{"formula": "SmMg₄Tl₅", "sg": "No. 83", "xc": "r2SCAN", "volumetric mass density [g/cm^3]": 8.54, "energy relative to competing phases [meV per atom]": 39, "DOS at E_F [per eV per atom]": 0.45}
{"formula": "YCo4B", "sg": "P6/mmm", "xc": "PBE", "volumetric mass density [g/cm^3]": 7.52, "energy relative to competing phases [meV per atom]": 11, "cohesive energy [eV atom⁻¹]": 5.39, "DOS at E_F [per eV per atom]": 1.29}
{"formula": "CoOs₄Ir₄", "sg": "No. 139", "xc": "PBE", "volumetric mass density [g/cm^3]": 20.88, "energy relative to competing phases [meV per atom]": 48, "cohesive energy [eV atom⁻¹]": 7.51, "DOS at E_F [per eV per atom]": 0.73}
{"formula": "Sr₂InMoO₆", "sg": "No. 14", "xc": "r2SCAN+U", "volumetric mass density [g/cm^3]": 6.02, "energy relative to competing phases [meV per atom]": 5}
{"formula": "K₃U₄O₁₂", "sg": "No. 166", "xc": "r2SCAN+U", "volumetric mass density [g/cm^3]": 6.72, "energy relative to competing phases [meV per atom]": 23}
{"formula": "Al₂SiCN₂", "sg": "No. 36", "xc": "r2SCAN", "volumetric mass density [g/cm^3]": 3.25, "energy relative to competing phases [meV per atom]": 39, "cohesive energy [eV atom⁻¹]": 5.99}
{"formula": "Mo₃Mn₂GeN", "sg": "No. 227", "xc": "LDA", "volumetric mass density [g/cm^3]": 9.79, "DOS at E_F [per eV per atom]": 0.72}
{"formula": "indium sesquitelluride", "sg": "No. 9", "xc": "r2SCAN+rVV10", "volumetric mass density [g/cm^3]": 5.63, "energy relative to competing phases [meV per atom]": 7, "cohesive energy [eV atom⁻¹]": 2.97, "experiment": "In2Te3 (F-43m): cohesive energy 2.72 eV per atom (heats of formation); In2Te3 (sphalerite, F-43m): density 5.8 g/cm³ (high-temperature form)"}
{"formula": "VNiP", "sg": "No. 62", "xc": "r2SCAN", "volumetric mass density [g/cm^3]": 6.79, "DOS at E_F [per eV per atom]": 0.34}
{"formula": "Ba2Cu3O6", "sg": "Pmmm", "xc": "r2SCAN", "volumetric mass density [g/cm^3]": 5.31, "energy relative to competing phases [meV per atom]": 32, "cohesive energy [eV atom⁻¹]": 4.56, "DOS at E_F [per eV per atom]": 0.37}
{"formula": "ThFeSbN", "sg": "No. 129", "xc": "r2SCAN", "volumetric mass density [g/cm^3]": 8.64, "energy relative to competing phases [meV per atom]": 25, "cohesive energy [eV atom⁻¹]": 5.56}
{"formula": "LiBaFeSe₃", "sg": "No. 12", "xc": "r2SCAN+rVV10", "volumetric mass density [g/cm^3]": 4.82, "cohesive energy [eV atom⁻¹]": 4.12}
{"formula": "TiMnPd", "sg": "No. 129", "xc": "r2SCAN", "volumetric mass density [g/cm^3]": 7.56, "energy relative to competing phases [meV per atom]": 25, "cohesive energy [eV atom⁻¹]": 4.42, "DOS at E_F [per eV per atom]": 0.52}
{"formula": "KAgTe", "sg": "P4/nmm", "xc": "r2SCAN", "volumetric mass density [g/cm^3]": 4.97, "energy relative to competing phases [meV per atom]": 25, "cohesive energy [eV atom⁻¹]": 2.74}
{"formula": "ScMnBe", "sg": "No. 91", "xc": "r2SCAN", "volumetric mass density [g/cm^3]": 4.03, "cohesive energy [eV atom⁻¹]": 3.81, "DOS at E_F [per eV per atom]": 0.921}
{"formula": "Fe4O(BO3)3", "sg": "P3", "xc": "r2SCAN+U", "volumetric mass density [g/cm^3]": 3.48, "energy relative to competing phases [meV per atom]": 42}
{"formula": "K₂CuVSe₄", "sg": "No. 70", "xc": "PBE", "volumetric mass density [g/cm^3]": 3.68, "energy relative to competing phases [meV per atom]": -40, "cohesive energy [eV atom⁻¹]": 3.55}
{"formula": "Lu₂YPt₂", "sg": "No. 148", "xc": "r2SCAN", "volumetric mass density [g/cm^3]": 11.87, "cohesive energy [eV atom⁻¹]": 5.97, "DOS at E_F [per eV per atom]": 0.956}
{"formula": "KNiH₃", "sg": "No. 194", "xc": "r2SCAN+rVV10", "volumetric mass density [g/cm^3]": 2.73, "energy relative to competing phases [meV per atom]": 6, "cohesive energy [eV atom⁻¹]": 2.82, "DOS at E_F [per eV per atom]": 0.16}
{"formula": "NaPbSbTe₃", "sg": "No. 8", "xc": "r2SCAN+rVV10", "volumetric mass density [g/cm^3]": 6.29, "energy relative to competing phases [meV per atom]": 8, "cohesive energy [eV atom⁻¹]": 2.93}
{"formula": "Ca3Ti2N6", "sg": "C2/m", "xc": "r2SCAN", "volumetric mass density [g/cm^3]": 3.31, "energy relative to competing phases [meV per atom]": 73, "cohesive energy [eV atom⁻¹]": 5.32}
{"formula": "LaPt₂CuGe", "sg": "No. 129", "xc": "PBE", "volumetric mass density [g/cm^3]": 11.45, "cohesive energy [eV atom⁻¹]": 5.29, "DOS at E_F [per eV per atom]": 0.50}
{"formula": "LiBOF₂", "sg": "No. 9", "xc": "PBE", "volumetric mass density [g/cm^3]": 2.12, "energy relative to competing phases [meV per atom]": 25, "cohesive energy [eV atom⁻¹]": 5.42}
{"formula": "CoMnSe2", "sg": "I-42d", "xc": "r2SCAN+rVV10", "volumetric mass density [g/cm^3]": 5.00, "energy relative to competing phases [meV per atom]": 33, "cohesive energy [eV atom⁻¹]": 4.05}
{"formula": "Lu₄Cd₃O₉", "sg": "No. 12", "xc": "r2SCAN", "volumetric mass density [g/cm^3]": 9.27, "energy relative to competing phases [meV per atom]": 93, "cohesive energy [eV atom⁻¹]": 5.67}
{"formula": "CePtSi₂", "sg": "No. 63", "xc": "r2SCAN", "volumetric mass density [g/cm^3]": 8.52, "energy relative to competing phases [meV per atom]": -37, "cohesive energy [eV atom⁻¹]": 5.82, "DOS at E_F [per eV per atom]": 0.59}
{"formula": "AlWO₄", "sg": "No. 12", "xc": "r2SCAN+U", "volumetric mass density [g/cm^3]": 7.67, "energy relative to competing phases [meV per atom]": -22, "experiment": "density 7.69 g/cm³ (single crystal)"}
{"formula": "double perovskite Sr₂LuTaO₆", "xc": "r2SCAN", "volumetric mass density [g/cm^3]": 7.56, "energy relative to competing phases [meV per atom]": -59, "cohesive energy [eV atom⁻¹]": 6.77}
{"formula": "NbReO₆", "sg": "No. 2", "xc": "r2SCAN+rVV10", "volumetric mass density [g/cm^3]": 5.80, "cohesive energy [eV atom⁻¹]": 6.15}
{"formula": "CuSnF₇", "sg": "No. 74", "xc": "r2SCAN", "volumetric mass density [g/cm^3]": 4.02, "cohesive energy [eV atom⁻¹]": 3.65}
{"formula": "BaHo₂PdO₅", "sg": "No. 127", "xc": "r2SCANh", "volumetric mass density [g/cm^3]": 8.90}
{"formula": "TaNi", "sg": "No. 123", "xc": "r2SCAN", "volumetric mass density [g/cm^3]": 13.96, "energy relative to competing phases [meV per atom]": 67, "cohesive energy [eV atom⁻¹]": 6.53, "DOS at E_F [per eV per atom]": 0.60}